{"compound": "MoS₂", "system": "2D slab", "method": "DFT-PBE", "formation energy [eV per atom]": -0.97}
{"compound": "hexagonal Ta₄Fe₃Ni₉", "space_group": "#187", "method": "DFT-PBE", "formation energy [eV per atom]": -0.27}